Task: estimate the HSE06 ΔSCF on r²SCAN+rVV10 geometries result for a C atom (in C4H12NSi; bonded to 2 H, N and C; one of 2 alike) of the adsorbed product of the step N-H* + SiH2(NEt2)2 → N-SiH2(NEt2)* + HNEt2 on β-Si3N4(0001) with 6.0 NH2 and 6.0 NH per nm² (coverage 0.67 per nm²) (remark: its lab check passed, but had no case like this; the product may have lower forms).
Answer: C 1s binding energy (referenced to the vacuum level of the adsorbate-free surface, calibrated to one measured line) 289.99 eV

Q: What does HSE06-D3(BJ)//r²SCAN+rVV10 give for the etch step H2O2(g) → H2O (near the surface, with no covalent bond to it) + O (on the site's own Si and its neighbour Si), with the surface's Si-Si parted (the first reaction of H2O2 near the Si-Si back bond of (*O)(*Si)(*SiH)SiH; O inserted in one of its back bonds) on (2×1)-reconstructed Si(100) carrying one H on every dimer atom (1.18 nm^2 surface supercell) (remark: not checked against measurements)?
A: The adsorption energy before reaction (negative if bound) is -0.30 eV and the reaction energy relative to the separated reactants is -5.65 eV.